Simulation summary

Task: estimate the PET-OMat-S (machine-learned potential) result for the (001) facet of orthorhombic Zr₂BN (space group Cmcm) (6.4 Å thick).
Answer: E_surf 2.3 J/m²

Task: estimate the optB86b-vdW result for a sheet of ZrTeS4 (space group P2/m) (2 layers).
Answer: ionization potential (IP) 6.1 eV

Q: What does HISS give for the (001) facet of scheelite-type MoBaO₄ (12.6 Å thick)?
A: The ionization potential (IP) is 8.7 eV.

Task: estimate the DFT-r2SCAN result for orthorhombic SrBaSi (space group Pnma).
Answer: formation energy per atom -0.5 eV atom⁻¹

Task: estimate the RS-DDH result for rhombohedral AlGa₆As₇ (space group R3).
Answer: calculated widest DOS gap near the Fermi level EF 1.401 eV and calculated energy of the lowest unoccupied state relative to the highest occupied state 1.401 eV

Q: What does HSEsol give for the point defect Ag_{Pd} (14-fold site) in orthorhombic Pd₃B (space group Pnma) (4.17% Ag doping)?
A: The D(E) averaged from about 0.4 eV below to about 0.4 eV above EF is 0.269 states/eV per atom.

Q: What does r²SCAN+SOC give for the (010) facet of orthorhombic Sn₃Pd₂RhYLa₂ (space group Amm2) (13.1 Å thick)?
A: The calculated band-gap energy is 0.0 eV.

Q: What does DFT-PBEsol give for the (110) surface of Sc5Rh4Sn (space group P4/mmm) (6.7 Å film)?
A: The E_surf is 1.6 J/m².

Q: What does DFT-r2SCAN give for rhombohedral AuIrBa₂ (space group R3m)?
A: The atomic volume is 39 A^3/atom.

Q: What does r²SCAN+rVV10 give for the (110) facet of cubic IrCrTi₂ (space group Fm-3m) (8.6 Å thick) (remark: doubtful: it includes the strain energy of another functional's geometry)?
A: The E_surf is 2.6 J/m².

Q: What does SOGGA give for the (110) facet of monoclinic Sn₅Pd₂La₄ (space group C2/m) (4.3 Å thick)?
A: The D(E) averaged from about 0.2 eV below to about 0.2 eV above EF is 0.931 states/eV per atom.

Task: estimate the DFT (LDA) result for the point defect As_{Se} in monoclinic HgCu₂SiSe₂Te₂ (space group C2) (1 out of 8).
Answer: calculated energy of the lowest unoccupied state relative to the highest occupied state 0.000 eV

Q: What does DFT-r2SCAN give for the point defect Mo_{Te}× (site 3 of 3) in hexagonal Mo₂STe₃ (space group P-6m2) (36-atom supercell) (remark: doubtful: the moment doesn't fit the electron count, so bands are partly filled on this k-mesh)?
A: The cell spin magnetic moment is 1.377 Bohr magnetons and the maximum site-projected spin moment is 0.914 Bohr magnetons.

Q: What does DFT-HSE06 give for trigonal CdBeSSe (space group P3m1)?
A: The conduction-band effective mass is 0.20 m₀.

Q: What does DFT (LDA) give for hexagonal CuSrGe (space group P6₃/mmc) (remark: doubtful: it includes the strain energy of another functional's geometry)?
A: The formation energy per atom is -0.4 eV atom⁻¹.

Q: What does PBEsol+SOC give for FeRh2Sn (space group I4/mmm)?
A: The magnetization M is 1.0 μB per atom.
Experiment gives it a saturation moment per atom of 0.76 μB (tetragonally distorted Heusler, from low-field study).